Computed values

F-decorated O vacancy near the interface of amorphous SiO2 on amorphous InGaZnO4 (interface model 2), 6.4 Å into the amorphous InGaZnO4 from interface 2 by HSE06 (remark: one site in one model; includes a wider rearrangement of the stack; a lower structure may be missing; not checked against measurements) → binding energy (positive if bound) relative to interstitial F 7.0 Å into the amorphous InGaZnO4, Fermi level at the VBM of amorphous InGaZnO4 -2.03 eV, F binding energy relative to interstitial F 7.0 Å into a-InGaZnO4, positive if bound, E_F at midgap of a-InGaZnO4 1.05 eV, binding energy versus interstitial F 7.0 Å into amorphous InGaZnO4, positive if bound, n-type limit with E_F at the a-InGaZnO4 CBM 1.05 eV